trigonal Be₁₃SnTe₁₄ (beryllium tin telluride) (P3m1) | r2SCAN+rVV10 | net magnetic moment μ: 0.00 μB per atom